PBEsol+SOC gives SnV₂O₆ (P3̄1m, trigonal) (alternating spin-up and spin-down (0001) planes) (remark: doubtful: it includes the strain energy of another functional's geometry) an energy relative to the ferromagnetic start of 7.81 meV per V atom. LC-ωPBE predicts that VPbS₃ (Cmc2₁, orthorhombic) (alternating spin-up and spin-down (001) planes) (remark: doubtful: it includes the strain energy of another functional's geometry) has an energy relative to the ferromagnetic start of 6.96 meV per V atom. DFT-r2SCAN gives VCsSe₂ (C2/c, monoclinic) (alternating spin-up and spin-down (110) planes) (remark: doubtful: it includes the strain energy of another functional's geometry) an energy relative to the ferromagnetic start of -4.32 meV per V atom. vdW-DF-cx predicts that vanadium tetrafluoride (P2₁/c, monoclinic) (nonmagnetic calculation) has an energy relative to the ferromagnetic start of 292.4 meV per V atom. BEEF-vdW gives VIn₂F₆ (C2/m, monoclinic) (alternating spin-up and spin-down (010) planes) (remark: doubtful: it includes the strain energy of another functional's geometry) an energy relative to the ferromagnetic start of -5.56 meV per V atom. DFT-HSE06 predicts that VAu₂BaSe₄ (I222, orthorhombic) (nonmagnetic calculation) (remark: doubtful: it includes the strain energy of another functional's geometry) has an energy relative to the ferromagnetic start of 855.9 meV per V atom. DFT-r2SCAN predicts that VIn3O6 (R3) (spins alternating (10-11) planes) (remark: doubtful: it includes the strain energy of another functional's geometry) has an energy relative to the ferromagnetic start of 0.23 meV per V atom. DFT-r2SCAN gives VCaRbI₂Cl₄ (C2, monoclinic) (nonmagnetic calculation) (remark: doubtful: it includes the strain energy of another functional's geometry) an energy relative to the ferromagnetic start of 1644 meV per V atom. vdW-DF predicts that stibivanite (Sb₂VO₅) (C2/c, monoclinic) (nonmagnetic calculation) has an energy relative to the ferromagnetic start of 289.9 meV per V atom. r2SCAN+rVV10 predicts that V₂ZrSe₄Te₂ (P3m1, trigonal) (alternating spin-up and spin-down (101̄0) planes) (remark: doubtful: it includes the strain energy of another functional's geometry) has an energy relative to the ferromagnetic start of 42.67 meV per V atom. PBEsol+SOC gives Pt₃V (P6₃/mmc, hexagonal) (alternating spin-up and spin-down (0001) planes) (remark: doubtful: it includes the strain energy of another functional's geometry) an energy relative to the ferromagnetic start of -1.03 meV per V atom. mBEEF predicts that VZrSi₂O₇ (C2, monoclinic) (alternating spin-up and spin-down (010) planes) (remark: doubtful: it includes the strain energy of another functional's geometry) has an energy relative to the ferromagnetic start of 0.51 meV per V atom.